DFT results

hybrid DFT (HSE06) predicts that Ba2CuO3 (space group Immm, orthorhombic) has a density of states N(E) averaged over approximately EF ± 0.2 eV of 0.089 states/eV per atom.

DFT (LDA) gives yttrium hypocarbide electride (biaxially strained by -0.8% in the (0001) plane) a density of states N(E) averaged over approximately EF ± 0.2 eV of 0.905 states/eV per atom, a Fermi velocity averaged over the Fermi surface of 2.464 10⁵ m/s, a strain energy per atom of 1.582 meV/atom and a mean in-plane stress σ∥ (positive = tensile) of -1.587 GPa.